DFT results

AgCaCoGe2 in F222; PBEsol; density of states within about 0.4 eV of the Fermi level: 0.674 states/eV per atom; spin polarisation near the Fermi level: -23.28 %; highest zone-centre vibration of the computed cell: 243.1 cm⁻¹; largest spin moment on one atom: 0.940 μB
Zr2TiCo6Sn3 in Immm; r2SCAN+rVV10 (remark: doubtful: it includes the strain energy of another functional's geometry); energy of formation: -0.43 eV/atom
BiGaO3 in Cm, pressurized to 3 GPa; PBEsol (remark: without LO-TO splitting); top optical phonon: 645 cm-1
Al3As2Ga2Sb3 in R3m, pressurized to 1.5 GPa; PBEsol; lowest optical phonon at the zone centre (negative if imaginary): 33.57 cm⁻¹
AlAuMoTi in Pmmm; HSE06; density of states within about 0.2 eV of the Fermi level: 0.409 states/eV per atom; mean Fermi velocity: 4.237 10⁵ m/s
CaInLaZn3 in P3m1, cell parameters taken from BaLaZn3In; HSE06; lowest optical phonon at the zone centre (negative if imaginary): 52.71 cm⁻¹
ZnLaNi2As2 in P-3m1, on the lattice of MgLaNi2As2; PBEsol; density of states within about 0.2 eV of the Fermi level: 0.640 states/eV per atom; Drude plasma energy (mean over directions): 3.295 eV; Drude plasma energy (in the basal plane): 3.377 eV; Drude plasma energy (along c): 3.125 eV; resistivity times mean free path, ρλ (mean over directions): 15.96 10⁻¹⁶ Ω m²; resistivity times mean free path, ρλ (in the basal plane): 15.65 10⁻¹⁶ Ω m²
Al3As3Bi2In2 in R3m, cell parameters taken from In2Al3As3Sb2; MN15-L; density of states within about 0.2 eV of the Fermi level: 0.127 states/eV per atom
B2MgS3Se in Cm; r2SCAN; volume: 18.2 Å³/atom
AuPd in C2/m; PBEsol; density of states within about 0.2 eV of the Fermi level: 0.854 states/eV per atom; mean Fermi velocity: 3.542 10⁵ m/s
LiNaO4S in I-4; PBEsol; mean electron mass: 0.61 m_e
ScSrTe3 in C2/m; LDA; calculated band gap: 1.06 eV
Mg2CdZn3O6 in P3m1; MACE-MPA-0 (machine-learned potential); bulk modulus: 157 GPa
PSbSiZn in I212121; HSE06; volume: 23.1 Å³/atom
GaTi3Zn2 in P4/mmm, biaxial ε∥ = -1.5%, (001) plane; r2SCAN; lowest optical phonon at the zone centre (negative if imaginary): 106.8 cm⁻¹
AgAlZr2 in Cmmm; SG4; density of states within about 0.4 eV of the Fermi level: 0.746 states/eV per atom
CdHgS3SeZn2 in Pm; Stillinger-Weber (force field); lowest optical phonon at the zone centre (negative if imaginary): 65.40 cm⁻¹
RuTa5 in C2/m; PBEsol+DMFT; largest lasting moment of a d shell in the paramagnet: 0.000 μB; largest instantaneous moment of a d shell: 1.508 μB; mass enhancement of the quasiparticles: 1.013
Al2MoNi in P4/mmm; r2SCAN (remark: doubtful: differences from other cells or methods may come from unequal k-meshes, smearings or other settings); lowest optical phonon at the zone centre (negative if imaginary): 126.6 cm⁻¹
AgAlCu2O4 in I-42m; r2SCAN; density: 6.030 g/cm³; mean distance to the nearest neighbour: 1.907 Å; lattice constant a: 5.129 Å; lattice constant c: 6.825 Å; mean distance from the Cu site to its 4 nearest neighbours: 1.963 Å
SnPbGe2 in Pmc21, +1.6% biaxial strain in the (001) plane, other dimensions held; PBEsol (remark: without LO-TO splitting); top optical phonon: 210 cm-1
rhombohedral Al4C3, biaxial ε∥ = -3%, (10-10) plane; PET-MAD-S 1.6 (machine-learned potential); energy relative to the unstrained cell: 22.54 meV/atom; mean in-plane stress, positive in tension: -10.90 GPa
CaCd4O6Sr in C2; PBEsol; energy of formation: -1.70 eV/atom
F2Mn2OS2Sr2 in I4/mmm; HISS; calculated band gap: 3.61 eV